With ωB97X-D3(BJ), we obtain for gaseous BiF5 (name: bismuth pentafluoride) a centre-to-ligand Bi–F distance of 1.955 Å, a minimum F-Bi-F angle of 90 degrees and a largest ∠F–Bi–F of 180 degrees.